DFT results

Within r²SCAN with HSE06 band edges, the YIr2/CdZnTe2(110) contact (remark: this method failed its lab check) is found to have an electron barrier of 0.20 eV and a hole barrier of 1.28 eV.
the Pnma YScO3(100)/Fm-3m Pd(110) interface was studied in r²SCAN+rVV10 (remark: an idealized interface; this method failed its lab check), where its inverse interface capacitance with relaxed ions equals 0.7 m²/F and its added equivalent oxide thickness with relaxed ions equals 0.3 Å.
the Rh(111)–SrO(001) interface was studied in r²SCAN+rVV10, where its spacing equals 2.50 Å.
the P-3m1 Ge2Sb2Te5(0001)/Fd-3m C(111) heterojunction was studied in r²SCAN+rVV10 with HSE06 band edges, where its valence offset (film less substrate) equals 1.33 eV and its conduction offset (film less substrate) equals -3.64 eV.
the β-Al0.5In0.25Ga1.25O3/β-Ga2O3 interface, coherently strained to (−201)-oriented β-Al1.25In0.25Ga0.5O3 was studied in a dielectric-dependent hybrid with spin–orbit coupling, where its electron barrier from the first layer into the second equals -0.249 eV, its calculated first layer's gap equals 5.242 eV and its calculated second layer's gap equals 5.153 eV.
Within r²SCAN+rVV10, the Pm-3m ScRh3(100)/I-42d CuInTe2(001) interface is found to have a shortest distance across of 2.49 Å.
Within r²SCAN+rVV10 with HSE06 band edges, Pnma Ba3GeO(010) on C2/c Y2MoO6(100) is found to have a valence offset (film less substrate) of 2.83 eV and a conduction offset (film less substrate) of 0.08 eV.
monolayer PtSe2 stacked on monolayer SnS was studied in r²SCAN+rVV10 with HSE06 band edges, where its electron barrier from the lower sheet into the upper equals -0.894 eV.
I-42d ZnGeAs2(110) on I-42d CdSnP2(110) was studied in r²SCAN+rVV10 with HSE06 band edges (remark: not checked against measurements), where its valence offset (film less substrate) equals 0.44 eV and its conduction offset (film less substrate) equals 0.26 eV.
the Fm-3m MgO(100)/P-4m2 InGaP2(100) [zincblende (110)] heterojunction was studied in r²SCAN+rVV10 with HSE06 band edges, where its valence offset (film less substrate) equals -1.96 eV and its conduction offset (film less substrate) equals 2.96 eV.
the I4/mmm Bi2O2Se(103)/Ibam SiSe2(110) heterojunction was studied in r²SCAN+rVV10 with HSE06 band edges, where its valence offset (film less substrate) equals 0.78 eV.
Within r²SCAN+rVV10 with dielectric-dependent hybrid r²SCAN band edges, the F-43m GaP(100)/F-43m AlP(100) heterojunction, fit 2 (remark: this method missed its lab check) is found to have a conduction offset (film less substrate) of 0.46 eV.
Within r²SCAN with HSE06 band edges, largely disordered Sr on amorphous Al2O3 with 4.5 O/nm² between them (remark: a learned potential made the glass; doubtful) is found to have a hole barrier of 5.349 eV.
Within HSE06 with spin–orbit coupling, the Si1−xGex (x = 0.46875)/Ge interface, coherently strained to (001)-oriented Si0.25Ge0.75 is found to have an electron barrier from the first layer into the second of 0.327 eV, a hole barrier from the first layer into the second of -0.430 eV, a calculated first layer's gap of 0.807 eV and a calculated second layer's gap of 0.704 eV.
Within r²SCAN+rVV10, the Fm-3m Au(110)/P4mm PbTiO3(100) interface (remark: this method failed a lab check: work of separation) is found to have a work of separation of 0.98 J/m².
Within r²SCAN, Al in place of Ge or Si at the interface of Si on Si0.75Ge0.25(001) (1.66×10¹⁴ per cm²) (remark: the alloy is an ordered stand-in) is found to have a segregation energy (from the interior of Si0.75Ge0.25) of 0.00 eV, a segregation energy (from the interior of Si) of -0.17 eV and a partition energy (inside Si less inside Si0.75Ge0.25) of 0.17 eV.
the P-3m1 PtSe2(0001)/Pm-3m NbRh3(100) interface was studied in r²SCAN+rVV10, where its work of separation equals 2.15 J/m², its shortest distance across equals 2.35 Å and its contact potential equals 0.08 eV.
monolayer MoxW1−xSe2 (x = 0.25) stacked on monolayer MoS2 was studied in r²SCAN+rVV10 with HSE06 band edges, where its electron barrier from the lower sheet into the upper equals 0.543 eV.
the GaAs1−xSbx (x = 0.375)/AlAs1−xSbx (x = 0.375) interface, coherently strained to (001)-oriented InP was studied in HSE06 with spin–orbit coupling, where its electron barrier from the first layer into the second equals 0.404 eV, its hole barrier from the first layer into the second equals 0.481 eV, its calculated first layer's gap equals 0.637 eV and its calculated second layer's gap equals 1.523 eV.
Within r²SCAN+rVV10, the P42/mnm MgF2(101)/Pbam Ca2SnO4(010) interface is found to have a work of separation of 0.82 J/m², a shortest distance across of 2.01 Å and an interface dipole of 1.25 eV.
Within r²SCAN+rVV10, the Fd-3m PrPt2(110)/Pbam Ru5Si3(010) interface is found to have a work of separation of 3.94 J/m², a shortest distance across of 2.44 Å and a contact potential of -1.30 eV.
Within r²SCAN, the PdSi/Si(111) contact, with Ir segregation is found to have an interface energy of 0.32 J/m².
the interface between largely disordered NbY and amorphous HfO2, with 2 O/nm² at the interface was studied in r²SCAN (remark: a learned potential made the glass; this method failed its lab check), where its effective work function equals 3.471 eV.
Within HSE06, the F-43m ZnSe(110)/I-42d CuGaSe2(110) heterojunction (remark: this method missed its lab check) is found to have a conduction offset (film less substrate) of 0.21 eV.